crystal & symmetry & system & theory & V/N [Å3/atom] \\
\hline
Au₂In & P6₃/mmc & - & PET-MAD-S 1.6 (machine-learned potential) & 19.1 \\
NaLaPb2O6 & I-42m & - & BLYP & 16.1 \\
ZrMoS4 & P-6m2 & +2% biaxial strain in the (0001) plane & rev-vdW-DF2 & 20.5 \\
In₅Al₃P₇As & Cm & -3% (001) biaxial strain & PBEsol & 23.0 \\